DFT results

Within r²SCAN, without spin-orbit coupling, at 300 K, calcium chloride [Fm-3m] is found to have a DOS effective mass of electrons mde of 1.75 m_0 and a hole DOS mass of 3.48 m_0.